r²SCAN run on a-Hf35.2Lu3.9O30.5N30.5 (remark: a learned potential made the glass) finished: static dielectric constant = 25.3
r2SCAN with HSE06's shift run on amorphous germanium-antimony-tellurium-selenium (15 at.% Ge, 23 at.% Sb, 20 at.% Te and 42 at.% Se) (remark: a learned potential made the glass; this method failed a lab check: Tauc gap, between like materials) finished: calculated Tauc gap = 1.10 eV
r2SCAN with HSE06's shift run on a-Zn20.5Ga11W7.9O60.6 (remark: a learned potential made the glass) finished: refractive index at 633 nm = 1.953
r2SCAN with HSE06's shift run on a-Ga10.7Ge9.3Zn8.5W7.1O64.4 (remark: a learned potential made the glass) finished: calculated Tauc gap = 4.27 eV, refractive index at 633 nm = 1.847
r²SCAN run on amorphous tungsten-tantalum-molybdenum-boron (45 at.% W, 10 at.% Ta, 5 at.% Mo and 40 at.% B) (remark: a learned potential made the glass) finished: density = 14.85 g/cm³, mean coordination = 11.3, mean bond length = 2.596 Å, formation energy = -0.0512 eV/atom
r2SCAN with HSE06's shift run on amorphous arsenic-antimony-selenium (7 at.% As, 33 at.% Sb and 60 at.% Se) (remark: a learned potential made the glass) finished: refractive index at 1550 nm = 3.212
r2SCAN+rVV10 run on a-Zn31.5Ga9.3In5.6O53.7 (remark: a learned potential made the glass) finished: density = 5.615 g/cm³, Young's modulus = 92.3 GPa, mean coordination of the cations = 4.39, mean bond length = 1.989 Å, formation energy = -1.67 eV/atom
r²SCAN run on amorphous Zn80In20 oxide (remark: a learned potential made the glass) finished: static dielectric constant = 13.9
r2SCAN with HSE06's shift run on amorphous germanium-arsenic-selenium-sulfur (16 at.% Ge, 5 at.% As, 16 at.% Se and 63 at.% S) (remark: a learned potential made the glass) finished: refractive index at 1550 nm = 2.161
r²SCAN run on amorphous tungsten-titanium-palladium alloy (71 at.% W, 16 at.% Ti and 13 at.% Pd) (remark: a learned potential made the glass) finished: density = 15.48 g/cm³, mean coordination = 12.7, mean bond length = 2.871 Å, formation energy = 0.262 eV/atom
r²SCAN run on a-La37.6Hf2O60.4 (remark: a learned potential made the glass) finished: static dielectric constant = 29.3
r2SCAN+rVV10 run on amorphous Hf53Pb24Bi23 oxide (remark: a learned potential made the glass) finished: density = 8.729 g/cm³, Young's modulus = 73.7 GPa, mean coordination of the cations = 5.53, mean bond length = 2.204 Å, formation energy = -2.72 eV/atom